Calculated properties

non-crystalline Si3N4 with areal densities of 4.3 fluorine atoms/nm² and 4.3 NH groups/nm², etch step (*N)2(*NH)SiF + H2O(g) → (*N)(*NH)SiF(OH) + *NH (H2O breaking the Si-N back bond (to *N)), fourfold-coordinated Si, initially 1.59 Å from F and 1.69/1.80/1.84 Å from its N neighbors, 1.84 Å bond dissociates, 1.16 nm² simulation cell / transition-state theory on RPBE//r2SCAN+rVV10 (remark: r2SCAN+rVV10 missed its lab check on barriers; its edge-sharing tetrahedra may be unusually reactive; one patch of a glass that a learned potential made; one site of one small amorphous model; the surface is metastable, as it has a lower form) / log10 of the forward rate per vacant site (s⁻¹) from the gas at a reactant partial pressure of 1 Torr and 25 °C: -21.0 / log10 of the forward rate per vacant site (s⁻¹) from the gas at a reactant partial pressure of 1 Torr and 250 °C: -11.3 / log10 of the forward rate per vacant site (s⁻¹) from the gas at a reactant partial pressure of 1 Torr and 600 °C: -6.0 / decadic logarithm of the barrier-crossing rate constant in s⁻¹ from the adsorbed state at 25 °C: -12.7
Ge(100)-(2×1), with one H on each dimer atom, etch step (*Ge)2(*GeH)Ge(OH) + HF(g) → (*Ge)2GeF(OH) + *GeH2 (HF breaking the Ge-Ge dimer bond), 1.28 nm² cell / transition-state theory on RPBE//r2SCAN+rVV10 (remark: r2SCAN+rVV10 missed its lab check on barriers) / log10 of the forward rate per vacant site (s⁻¹) from the gas at a reactant partial pressure of 1 Torr and 25 °C: -15.7 / log10 of the forward rate per vacant site (s⁻¹) from the gas at a reactant partial pressure of 1 Torr and 250 °C: -7.7 / log10 of the forward rate per vacant site (s⁻¹) from the gas at a reactant partial pressure of 1 Torr and 600 °C: -3.4 / decadic logarithm of the barrier-crossing rate constant in s⁻¹ from the adsorbed state at 25 °C: -10.0 / decadic logarithm of the barrier-crossing rate constant in s⁻¹ from the adsorbed state at 250 °C: -0.2
α-cristobalite SiO2(101) with 4.9 Cl per nm², etch step (*O)2SiCl2 + HF(g) → (*O)SiCl2F + *OH (HF breaking the Si-O back bond; once the site has reacted with 1 HCl), 1.63 nm² cell / transition-state theory on HSE06-D3(BJ)//r2SCAN+rVV10 with a CCSD(T) cluster correction (remark: r2SCAN+rVV10 missed its lab check on barriers) / log10 of the forward rate per vacant site (s⁻¹) from the gas at a reactant partial pressure of 1 Torr and 25 °C: -20.5 / log10 of the forward rate per vacant site (s⁻¹) from the gas at a reactant partial pressure of 1 Torr and 250 °C: -10.8 / log10 of the forward rate per vacant site (s⁻¹) from the gas at a reactant partial pressure of 1 Torr and 600 °C: -5.6 / decadic logarithm of the barrier-crossing rate constant in s⁻¹ from the adsorbed state at 25 °C: -13.2
4H-SiC(0001), with one H on each top Si atom, etch step (*C)3Si• + CH3F(g) → (*C)3SiF + CH3(g) (the dangling bond taking F from CH3F), 0.98 nm² cell / transition-state theory on HSE06-D3(BJ)//r2SCAN+rVV10 with a ωB97M-V cluster correction (remark: r2SCAN+rVV10 missed its lab check on barriers; a barrierless path may exist; on the hexagonally stacked one of this polytype's two terraces; semilocal DFT tends to lower or remove radicals' barriers) / log10 of the forward rate per vacant site (s⁻¹) from the gas at a reactant partial pressure of 1 Torr and 25 °C: -6.6 / log10 of the forward rate per vacant site (s⁻¹) from the gas at a reactant partial pressure of 1 Torr and 250 °C: -2.1 / log10 of the forward rate per vacant site (s⁻¹) from the gas at a reactant partial pressure of 1 Torr and 600 °C: 0.5 / decadic logarithm of the barrier-crossing rate constant in s⁻¹ from the adsorbed state at 25 °C: 0.6
bare InN(000-1)-2×2 surface with In adatoms, reaction CH4(g) → CH3* + H* (dissociative adsorption; CH3 goes to the In adatom and H to the N rest atom) at an adatom and the nearest rest atom (bare In and bare N), in-plane supercell area 1.30 nm² / transition-state theory on rev-vdW-DF2//r2SCAN+rVV10 (remark: r2SCAN+rVV10 missed its lab check on barriers; a spin crossing wasn't calculated) / log10 of the rate in s⁻¹ per unoccupied site for gas-phase reactant at 1 Torr crossing the barrier at 400 °C: 2.3 / log10 of the rate in s⁻¹ per unoccupied site for gas-phase reactant at 1 Torr crossing the barrier at 550 °C: 2.8 / log10 of the rate in s⁻¹ per unoccupied site for gas-phase reactant at 1 Torr crossing the barrier at 700 °C: 3.2
a-Si2N2O with coverages of 1.7 nm⁻² for NH2, 3.4 nm⁻² for OH and 3.4 nm⁻² for NH, etch step (*N)(*O)2SiF + H2O(g) → (*O)2SiF(OH) + *NH (H2O breaking the Si-N back bond), Si bound before reaction to one F (1.59 Å), two O (1.62 and 1.62 Å) and one N (1.70 Å), of which the 1.70 Å bond breaks, 1.18 nm² in-plane cell / transition-state theory on r2SCAN+rVV10 (remark: this method missed its lab check on barriers; a lower path may exist; its edge-sharing tetrahedra may be unusually reactive; one patch of a glass that a learned potential made; one site of one small amorphous model; the path runs on past a lower adduct; the surface is metastable, as it has a lower form) / log10 of the forward rate per vacant site (s⁻¹) from the gas at a reactant partial pressure of 1 Torr and 250 °C: -5.1 / log10 of the forward rate per vacant site (s⁻¹) from the gas at a reactant partial pressure of 1 Torr and 600 °C: -2.2 / decadic logarithm of the barrier-crossing rate constant in s⁻¹ from the adsorbed state at 25 °C: -12.6 / decadic logarithm of the barrier-crossing rate constant in s⁻¹ from the adsorbed state at 250 °C: -1.8 / decadic logarithm of the barrier-crossing rate constant in s⁻¹ from the adsorbed state at 600 °C: 3.9
Si(100)-(2×1), with one H on each dimer atom, etch step H2O2(g) → H2O (near the surface, with no covalent bond to it) + O (on a further Si and a further Si), with the surface's Si-Si parted (the first reaction of H2O2 near the Si-Si dimer bond of (*Si)2(*SiH)SiH; biaxially strained by -2%), 1.14 nm² cell / transition-state theory on rev-vdW-DF2//r2SCAN+rVV10 (remark: r2SCAN+rVV10 missed its lab check on barriers; another bond may react more easily) / log10 of the forward rate per vacant site (s⁻¹) from the gas at a reactant partial pressure of 1 Torr and 25 °C: -3.9 / log10 of the forward rate per vacant site (s⁻¹) from the gas at a reactant partial pressure of 1 Torr and 250 °C: -1.3 / log10 of the forward rate per vacant site (s⁻¹) from the gas at a reactant partial pressure of 1 Torr and 600 °C: 0.3 / decadic logarithm of the barrier-crossing rate constant in s⁻¹ from the adsorbed state at 25 °C: 2.6 / decadic logarithm of the barrier-crossing rate constant in s⁻¹ from the adsorbed state at 250 °C: 6.3
Si0.5Ge0.5(100)-(2×1) with its dimer atoms each bearing one Cl, etch step (*Si)SiCl3 + Cl(g) → *Si• + SiCl4(g) (Cl• breaking the last Si-Si back bond; once the site has reacted with 2 Cl2), Si site with initial bonds d(Si–Cl) = 2.05, 2.06 and 2.06 Å, d(Si–Si) = 2.46 Å, A_cell = 1.22 nm² / transition-state theory on r2SCAN+rVV10 (remark: this method missed its lab check on barriers; includes the strain of a crowded layer; one random arrangement of the alloy; semilocal DFT tends to lower or remove radicals' barriers; without the halogen atom's spin-orbit coupling) / base-10 logarithm of the forward rate per unoccupied site in s⁻¹, from the gas at 1 Torr, 25 °C: 3.6 / base-10 logarithm of the forward rate per unoccupied site in s⁻¹, from the gas at 1 Torr, 250 °C: 3.9 / base-10 logarithm of the forward rate per unoccupied site in s⁻¹, from the gas at 1 Torr, 600 °C: 4.1
c(4×4)β reconstruction of clean AlAs(001), reaction HCl(g) → Cl* + H* (dissociative adsorption) at the two atoms of one dimer (bare As and bare As), dimer at the middle position of its block, surface cell of 1.28 nm² / transition-state theory on HSE06-D3(BJ)//r2SCAN+rVV10 (remark: r2SCAN+rVV10 missed its lab check on barriers) / log10 of the gas-surface reaction rate per available site (s⁻¹) at a reactant partial pressure of 1 Torr and 400 °C: -2.2 / log10 of the gas-surface reaction rate per available site (s⁻¹) at a reactant partial pressure of 1 Torr and 550 °C: -1.2 / log10 of the gas-surface reaction rate per available site (s⁻¹) at a reactant partial pressure of 1 Torr and 700 °C: -0.5 / decadic logarithm of the unimolecular rate constant (s⁻¹) for reaction of the adsorbed complex at 400 °C: 4.9 / decadic logarithm of the unimolecular rate constant (s⁻¹) for reaction of the adsorbed complex at 550 °C: 6.1
hydroxylated m-HfO2(-111) with 2.3 terminal and 2.3 bridging OH per nm², reaction O-BCl2* + H2O → O-BCl(OH)* + HCl (co-reactant's ligand exchange; following O-H* + BCl3 → O-BCl2* + HCl; the grafted B is bonded to two O of the surface), A_cell = 1.31 nm² / transition-state theory on HSE06-D3(BJ)//r2SCAN+rVV10 (remark: r2SCAN+rVV10 missed its lab check on barriers; the barrier may be largely the molecule's release from another site; the reference surface relaxed to a lower form) / log10 of the gas-surface reaction rate per available site (s⁻¹) at a reactant partial pressure of 1 Torr and 300 °C: -1.0 / log10 of the gas-surface reaction rate per available site (s⁻¹) at a reactant partial pressure of 1 Torr and 400 °C: -0.4 / decadic logarithm of the unimolecular rate constant (s⁻¹) for reaction of the adsorbed complex at 100 °C: -7.6 / decadic logarithm of the unimolecular rate constant (s⁻¹) for reaction of the adsorbed complex at 200 °C: -3.1 / decadic logarithm of the unimolecular rate constant (s⁻¹) for reaction of the adsorbed complex at 300 °C: -0.1 / decadic logarithm of the unimolecular rate constant (s⁻¹) for reaction of the adsorbed complex at 400 °C: 2.0
unpassivated surface of amorphous Al2O3, etch step CCl4(g) → CCl3 (near the surface, with no covalent bond to it) + Cl (on 1 Al), with the surface's Al-O formed, where the CCl3 is held as a cation (CCl4 breaking its C-Cl bond), A_cell = 1.11 nm² / transition-state theory on r2SCAN+rVV10 (remark: not checked against measurements; one patch of a glass that a learned potential made) / log10 of the forward rate per vacant site (s⁻¹) from the gas at a reactant partial pressure of 1 Torr and 250 °C: 4.4 / log10 of the forward rate per vacant site (s⁻¹) from the gas at a reactant partial pressure of 1 Torr and 600 °C: 3.3 / decadic logarithm of the barrier-crossing rate constant in s⁻¹ from the adsorbed state at 25 °C: 7.3 / decadic logarithm of the barrier-crossing rate constant in s⁻¹ from the adsorbed state at 250 °C: 9.6 / decadic logarithm of the barrier-crossing rate constant in s⁻¹ from the adsorbed state at 600 °C: 10.7
bare zinc-blende ZnS(110), etch step CF3I(g) → CF3 (on 1 S) + I (on 1 Zn) (CF3I breaking its C-I bond), 1.22 nm² cell / transition-state theory on r2SCAN+rVV10 (remark: not checked against measurements) / base-10 logarithm of the forward rate per unoccupied site in s⁻¹, from the gas at 1 Torr, 25 °C: -22.4 / base-10 logarithm of the forward rate per unoccupied site in s⁻¹, from the gas at 1 Torr, 250 °C: -12.1 / base-10 logarithm of the forward rate per unoccupied site in s⁻¹, from the gas at 1 Torr, 600 °C: -6.5 / common logarithm of the elementary-step rate constant in s⁻¹ at 25 °C, referenced to the adsorbed state: -20.0 / common logarithm of the elementary-step rate constant in s⁻¹ at 250 °C, referenced to the adsorbed state: -6.0 / common logarithm of the elementary-step rate constant in s⁻¹ at 600 °C, referenced to the adsorbed state: 1.4
CuCl(110), ligand transfer Cl* + HBr → Br* + HCl, which hands Br to a top Cu atom (originally bonded to 3 Cl), 1.60 nm² cell / transition-state theory on rev-vdW-DF2//r2SCAN+rVV10 (remark: r2SCAN+rVV10 missed its lab check on barriers; a lower path may exist; the whole slab distorted, so it may not be the real surface) / base-10 logarithm of the forward rate per unoccupied site in s⁻¹, from the gas at 1 Torr, 150 °C: 1.9 / base-10 logarithm of the forward rate per unoccupied site in s⁻¹, from the gas at 1 Torr, 250 °C: 1.9 / base-10 logarithm of the forward rate per unoccupied site in s⁻¹, from the gas at 1 Torr, 350 °C: 2.0 / common logarithm of the elementary-step rate constant in s⁻¹ at 150 °C, referenced to the adsorbed state: 8.9 / common logarithm of the elementary-step rate constant in s⁻¹ at 250 °C, referenced to the adsorbed state: 9.4 / common logarithm of the elementary-step rate constant in s⁻¹ at 350 °C, referenced to the adsorbed state: 9.8
hydroxylated monoclinic ZrO2(001) surface bearing 7.5 bridging OH per nm², reaction O-AlMe(OiPr)* + H2O → O-Al(OH)(OiPr)* + CH4 (co-reactant's ligand exchange; following O-H* + AlMe2(OiPr) → O-AlMe(OiPr)* + CH4; the grafted Al is bonded to two O and one OH of the surface), A_cell = 1.07 nm² / transition-state theory on rev-vdW-DF2//r2SCAN+rVV10 (remark: r2SCAN+rVV10 missed its lab check on barriers) / log10 of the gas-surface reaction rate per available site (s⁻¹) at a reactant partial pressure of 1 Torr and 200 °C: 1.9 / log10 of the gas-surface reaction rate per available site (s⁻¹) at a reactant partial pressure of 1 Torr and 300 °C: 1.8 / log10 of the gas-surface reaction rate per available site (s⁻¹) at a reactant partial pressure of 1 Torr and 400 °C: 1.7 / decadic logarithm of the unimolecular rate constant (s⁻¹) for reaction of the adsorbed complex at 100 °C: 2.1 / decadic logarithm of the unimolecular rate constant (s⁻¹) for reaction of the adsorbed complex at 200 °C: 4.2 / decadic logarithm of the unimolecular rate constant (s⁻¹) for reaction of the adsorbed complex at 300 °C: 5.6